First-principles data

We ran LAK on r2SCAN geometries on a Zn atom (with a share of the trapped electrons; neighbours O at 1.97, 2.04 and 2.16 Å; nearest metal Ga at 2.49 Å; 1.88 Å from the defect) at an O vacancy (charge 0; the missing O was bonded to 1 In, 1 Ga and 2 Zn; nearest metals Ga at 1.6 Å, Zn at 1.9 Å, Zn at 2.5 Å, In at 2.5 Å and Ga at 3.5 Å) in amorphous InGaZnO4 (cooled at 3 K/ps) (remark: such values missed their lab check; a learned potential made the glass) and found that its ⁶⁷Zn NMR quadrupolar coupling parameter C_Q is -15.8 MHz and its asymmetry parameter η of the electric field gradient tensor is 0.87.